At the LDA level, RbKS [F4̄3m] (remark: doubtful) shows a hole effective mass mh* harmonically averaged over directions of 2.715 mₑ.